LiBi2NbO6 [Pm], +3% biaxial strain in the (010) plane by PBEsol -> harmonic average of the effective mass of holes over crystal directions 2.770 m0, strain energy 3.483 meV per atom, average in-plane normal stress (+ tensile, − compressive) 1.536 GPa
Pb₃Si₅ [P3m1] by LDA (remark: doubtful: it includes the strain energy of another functional's geometry) -> formation energy per atom 0.3 eV atom⁻¹